Crystal	Space group	Theory	Remark	Formation energy [eV per atom]
NbSnS4	No. 10	PBE+D3(BJ)	-	-0.77
BiAlO3	No. 99	DFT (PBE)	doubtful: it includes the strain energy of another functional's geometry	-2.05